Simulation summary

Rb2GeOSe2 [C2/m] by r²SCAN+rVV10 => avg. Bader charge (Rb) 0.82 e, avg. Bader charge (Ge) 1.62 e, avg. Bader charge (O) -1.30 e, avg. Bader charge (Se) -0.98 e
Rh3Si [Pnma] by r2SCAN => avg. Bader charge (Rh) -0.36 e, avg. Bader charge (Si) 1.07 e